According to MS2, L12 Pt$_3$Sn (Pm$\bar{3}$m, cubic) has a density of states N(E) averaged over approximately E$_F$ ± 0.2 eV of 0.309 states/eV per atom and an average v$_F$ of 3.046 10⁵ m/s. According to PBE, Ta$_2$CN (P3m1, trigonal) has a density of states N(E) averaged over approximately E$_F$ ± 0.2 eV of 0.581 states/eV per atom and an average v$_F$ of 3.402 10⁵ m/s.